Calculated properties

ZnInGaO4 (indium gallium zinc oxide) in R3m, nitrogen on the oxygen site (N_O), at the 3a Wyckoff position with 3 Ga nearest neighbours, average distance 1.91 Å | G0W0 from r2SCAN + r2SCAN relaxation energies (remark: not converged with the cell's size; the host's gap may be too narrow; the carriers probably lie mostly on the host's atoms; a doubtful quasiparticle; not checked against measurements) | (+/0) CTL above the VBM 0.65 eV
WCl5 + CH3CH(CH3)OH → W(CH3CH(CH3)O)Cl4 + HCl (protonolysis, gas phase) | PW6B95-D3(BJ)//ωB97X-D3(BJ) (remark: the same calculation in ωB97M-V missed its lab check on transition metals' reaction enthalpies; strong spin-orbit coupling is left out) | enthalpy change from reactants to products at 298 K -51.3 kJ/mol
diamond cubic silicon in Fd-3m, antimony–carbon defect pair (Sb_Si–C_i), charge +2, spin 1/2, about Cs symmetry, nucleus: Si with 4 Si at 2.29 to 2.36 Å, 3.39 Å from the atom with the most spin, mean of 2 alike | DD-PBE0 on HSE06 geometries | net spin within the atom's Voronoi cell 0.031 electrons
Al at the Mo/TaN coincidence phase boundary, (110) plane of Mo against the Ta-terminated (0001) plane of WC-type TaN, area per solute 1.05 nm², supercell with 15:14 surface cells, rotation angle 0.4°, in-plane strains in TaN of 1.4% and -0.7% | DFT-PBEsol (remark: the same calculation in r2SCAN missed its lab check; an idealized interface, with no sites tried inside the TaN) | ΔW_sep per solute atom (Rice-Wang), solute on the TaN fracture surface, negative for embrittlement 0.48 eV